D019 Fe3Ga by DFT-PBE → G 68 GPa, Young's modulus (Y) 179 GPa